Calculated properties

When Al at the Σ9 (114)[1-10] symmetric tilt grain boundary in bcc W (substituting for W, 1.17 solute atoms per nm²) is calculated with LAK + Landauer transport (remark: the same calculation in r2SCAN missed its lab check on pure metals' clean boundaries; the functionals differ widely on the added resistance; may not be converged), the specific resistance added to the clean boundary's is 0.040 fΩ m², the specific resistance is 1.59 fΩ m², the mean electron reflection probability is 54.9 % and the Landauer conductance per area is 0.3456 ×10¹⁵ S/m².
When W in fcc Cu (at the Σ7 (321)[-111] STGB) (sitting substitutionally on Cu positions, solute excess counted as 1.05 solute atoms per nm²) is calculated with r2SCAN + Landauer transport (remark: this method missed its lab check on pure metals' clean boundaries; may not be converged), the specific resistance added to the clean boundary's is 0.247 fΩ m², the specific resistance is 0.404 fΩ m², the mean electron reflection probability is 31.6 % and the Landauer conductance per area is 0.7834 ×10¹⁵ S/m².
We ran PBEsol + Landauer transport on Ru at the Σ7 (321)[-111] symmetric tilt grain boundary in bcc Mo (substituting for Mo, 1.08 solute atoms per nm²) (remark: the same calculation in r2SCAN missed its lab check on pure metals' clean boundaries; may not be converged) and found that its specific resistance added to the clean boundary's is 0.014 fΩ m², its specific resistance is 0.752 fΩ m², its mean electron reflection probability is 48.1 % and its Landauer conductance per area is 0.6396 ×10¹⁵ S/m².
When Ag at the Σ3 (112)[1-10] symmetric tilt grain boundary in fcc Rh (substituting for Rh, 1.41 solute atoms per nm²) is calculated with LAK + Landauer transport (remark: the same calculation in r2SCAN missed its lab check on pure metals' clean boundaries; may not be converged), the specific resistance added to the clean boundary's is 0.025 fΩ m², the specific resistance is 0.372 fΩ m², the mean electron reflection probability is 46.5 % and the Landauer conductance per area is 1.249 ×10¹⁵ S/m².